* fluorine-terminated m-HfO2(001) with a bridging F density of 7.6 nm⁻², surface Hf atom (bonded to 4 O, 2 F and H, and to C of the adsorbate; 1.0 Å below the adsorbate-free surface's top heavy atom) beside intact adsorbed ZnEt2, θ = 0.95 nm⁻²: PBEsol ΔSCF on r2SCAN+rVV10 geometries (remark: its lab check passed, but had no case like this; one of several forms of this termination; the surface is metastable, as it has a lower form; less sure for a transition metal in a compound) XPS chemical shift of Hf 4f7/2 from the substrate component 0.16 eV